With GGA-PBEsol, we obtain for HfTiGe2O8 in Pm, #6 (+2.4% strain along [010], no Poisson relaxation) a computed minimum direct band gap of 3.400 eV.
With LDA (VWN), we obtain for MoSSe in P6_3mc, #186 ((0001) biaxial strain, ε = +0.8%) a computed minimum direct band gap of 1.510 eV.